Ru (0001) deposited on fluorite-structured CoSi<sub>2</sub> (111) | r²SCAN+rVV10 | interlayer distance at the interface 1.89 Å
Ir (111) deposited on zircon-structured YPO<sub>4</sub> (100) | r²SCAN+rVV10 | interlayer distance at the interface 2.15 Å
PtSTe on MoTe2 | r²SCAN+rVV10 | binding energy between the layers 15.69 meV/Å² | van der Waals gap 3.878 Å | interface dipole barrier -0.018 eV
ScNiGa2 on Ge(001) | DFT-r2SCAN | γ<sub>int</sub> 0.47 J/m2
CaHf<sub>0.5</sub>Sn<sub>0.5</sub>O<sub>3</sub>/LaGaO<sub>3</sub> heterostructure, strained to SrTiO<sub>3</sub> (001) | a dielectric-dependent hybrid with spin–orbit coupling | VBO (CaHf<sub>0.5</sub>Sn<sub>0.5</sub>O<sub>3</sub> relative to LaGaO<sub>3</sub>) -0.575 eV | calculated band gap E<sub>g</sub> of CaHf<sub>0.5</sub>Sn<sub>0.5</sub>O<sub>3</sub> 7.037 eV | calculated band gap E<sub>g</sub> of LaGaO<sub>3</sub> 5.777 eV
PdTe/SiGe (001) | DFT-r2SCAN | γ<sub>int</sub> 0.53 J/m2
tetragonal YSi<sub>2</sub> (001)/LaPt<sub>2</sub> (100) junction | r²SCAN+rVV10 | work of separation (WoS) 3.35 J/m2 | shortest interatomic distance across the interface 2.37 Å | contact potential V<sub>c</sub> 0.54 eV
ZrNCl monolayer in contact with Rh (110) | r²SCAN+rVV10 with HSE06 band edges (remark: this method failed a lab check: a barrier's change between two contacts, against spectra) | n-SBH 0.098 eV | p-SBH 2.784 eV
GaAs<sub>0.1875</sub>P<sub>0.8125</sub>/AlAs<sub>0.125</sub>P<sub>0.875</sub> heterostructure, strained to GaP (001) | HSE06 with spin–orbit coupling | CBO (AlAs<sub>0.125</sub>P<sub>0.875</sub> relative to GaAs<sub>0.1875</sub>P<sub>0.8125</sub>) -0.604 eV | VBO (GaAs<sub>0.1875</sub>P<sub>0.8125</sub> relative to AlAs<sub>0.125</sub>P<sub>0.875</sub>) 0.635 eV | calculated band gap E<sub>g</sub> of GaAs<sub>0.1875</sub>P<sub>0.8125</sub> 2.042 eV | calculated band gap E<sub>g</sub> of AlAs<sub>0.125</sub>P<sub>0.875</sub> 2.074 eV
YZn/6H-SiC (000-1) | r²SCAN with HSE06 band edges (remark: this method failed its lab check) | n-SBH 1.97 eV | p-SBH 0.94 eV
CuPd (110) deposited on C (111) (diamond type) | r²SCAN+rVV10 (remark: this method failed its lab check) | interfacial cleavage energy 1.93 J/m2 | work of adhesion W<sub>ad</sub> (at most 2γ_metal) 1.93 J/m2 | contact angle (CA) 90 degrees
GaP/Al<sub>0.1875</sub>Ga<sub>0.8125</sub>P<sub>0.875</sub>Sb<sub>0.125</sub> heterostructure, strained to GaP (001) | HSE06 with spin–orbit coupling | CBO (Al<sub>0.1875</sub>Ga<sub>0.8125</sub>P<sub>0.875</sub>Sb<sub>0.125</sub> relative to GaP) -0.192 eV | VBO (GaP relative to Al<sub>0.1875</sub>Ga<sub>0.8125</sub>P<sub>0.875</sub>Sb<sub>0.125</sub>) -0.376 eV | calculated band gap E<sub>g</sub> of GaP 2.218 eV | calculated band gap E<sub>g</sub> of Al<sub>0.1875</sub>Ga<sub>0.8125</sub>P<sub>0.875</sub>Sb<sub>0.125</sub> 1.650 eV
ScPt<sub>3</sub>/Si (001) | DFT-r2SCAN | γ<sub>int</sub> -0.03 J/m2
P-3m1 La2O3(0001) on Im-3m Mo(111) | r²SCAN+rVV10 (remark: an idealized interface; this method failed its lab check) | inverse interface capacitance (electronic and ionic response) -0.4 m²/F | relaxed-ion interfacial contribution to the equivalent oxide thickness -0.1 Å
Se substituting for Ge at the TiGe<sub>2</sub>(010)/Ge(001) interface, 1.24 x 10^14 cm^-2 | DFT-r2SCAN (remark: the contact is strongly strained; an idealized interface; this method failed its lab check) | energy change on moving the impurity from the main interface site to a substitutional site in the germanium interior 2.68 eV | ΔE (substituting for Ge in Ge atomic layer 7, with respect to the main interfacial site) 2.52 eV | energy at the substitutional site in the third Ge atomic layer relative to the main interface site 1.65 eV | substitutional impurity energy in the first atomic plane of germanium, referenced to the principal interfacial site 0.47 eV | E(Ge site, 1st atomic layer of TiGe<sub>2</sub>) − E(main interface site) 0.00 eV | energy at the Ge site in the second atomic layer of TiGe<sub>2</sub> relative to the main interface site 0.16 eV
Ca on AlGaAs2(110) | r²SCAN with HSE06 band edges (remark: this method failed a lab check: a barrier's change between two contacts on one III–V crystal; this method failed a lab check: a barrier's change between two nitrides or other such compounds on Si or Ge) | n-SBH 0.45 eV | p-SBH 1.28 eV